Computed values

Within r2SCAN+rVV10, C12H20CoN6O8S2 (space group No. 12) is found to have a field gradient Vzz (Co) of 11.8 ×10²¹ V/m², a field gradient's asymmetry (Co) of 0.74, a quadrupole coupling size (Co) of 120 MHz, a highest NQR line (Co) of 24.3 MHz, a field gradient Vzz (S) of 21.4 ×10²¹ V/m² and a field gradient's asymmetry (S) of 0.11.
Ca2Ag3RuO6 (space group No. 12) was studied in r2SCAN shifted to the HSE06 gap, where its refractive index at long wavelengths equals 2.43, its electronic permittivity equals 5.90, its refractive index at 589 nm equals 2.78, its birefringence at long wavelengths equals 0.142, its birefringence at 589 nm equals 0.295 and its onset of direct absorption at 1 per μm equals 2.02 eV.
HfTi4N6 (space group No. 63) was studied in DFT-r2SCAN, where its nearest neighbours (Ti–N) equals 1.97 Å and its nearest neighbours (Hf–N) equals 2.16 Å.
TiNbSe4 (space group C2/m) was studied in r2SCAN+rVV10, where its plasma frequency equals 3.39 eV, its rms Fermi velocity equals 4.83 ×10⁵ m/s, its resistivity times mean free path equals 21.2 ×10⁻¹⁶ Ω m², its lowest plasma frequency equals 1.32 eV, its highest plasma frequency equals 4.22 eV and its resistivity times mean free path along best axis equals 13.8 ×10⁻¹⁶ Ω m².
La5Sn2OSe (space group No. 123) was studied in r2SCAN+rVV10, where its elastic constant (C11) equals 120 GPa, its elastic constant (C12) equals 42.1 GPa, its elastic constant (C13) equals 43.3 GPa, its elastic constant (C33) equals 89.7 GPa, its elastic constant (C44) equals 22.0 GPa and its elastic constant (C66) equals 42.9 GPa.
Within DFT-r2SCAN, La2Mn3Cu9As7 (space group No. 174) is found to have an absorption of a small sphere in water (400 to 700 nm) of 12 μm²/μm³ and an absorption of a small sphere in water (700 to 1350 nm) of 2.7 μm²/μm³.
C15H19NO3S (space group No. 2) was studied in r2SCAN+rVV10, where its electrons per atom (filled shells, C 2p) equals 2.8, its band centre from the valence band top (filled shells, C 2p) equals -5.29 eV, its electrons per atom (filled shells, H 1s) equals 0.7, its band centre from the valence band top (filled shells, H 1s) equals -5.66 eV, its electrons per atom (filled shells, O 2p) equals 4.3 and its band centre from the valence band top (filled shells, O 2p) equals -4.71 eV.
Within DFT-HSE06, BiMgCoO5 (space group P21/c) is found to have a calculated least direct gap of 2.35 eV and a calculated band gap with spin-orbit coupling of 2.24 eV.
Rb3TlBr4 (space group No. 139) was studied in r2SCAN+rVV10 shifted to the HSE06 gap, where its refractive index at long wavelengths equals 1.76, its electronic permittivity equals 3.08, its refractive index at 589 nm equals 1.80, its birefringence at long wavelengths equals 0.013, its birefringence at 589 nm equals 0.021 and its Abbe number equals 22.
C14H4O6 (space group No. 14) was studied in r2SCAN+rVV10, where its electron mass (along b) equals 0.81 m_e and its electron mass (along a) equals 1.3 m_e.
LiMnTiO4 (space group No. 15) was studied in r2SCAN+U, where its energy above hull equals 27 meV/atom and its density equals 3.89 g/cm³.
Within DFT-r2SCAN, NiRu2Ir3 (space group No. 11) is found to have a mean Bader basin volume (Ni) of 10.0 Å³, a mean Bader basin volume (Ru) of 12.8 Å³ and a mean Bader basin volume (Ir) of 15.0 Å³.